Computed values

Formula, Case, Theory, Remark, Quadrupole coupling C_Q of ¹⁷O [MHz], Field-gradient asymmetry η
"InGaZnO4 (amorphous, low density, 5.53 g/cm³)", "O atom (bonded to 4 In at 2.16 to 2.41 Å), sample 2, generated by quenching, no defect introduced", DFT (r2SCAN), such values missed their lab check; a learned potential made the glass, -1.76, 0.22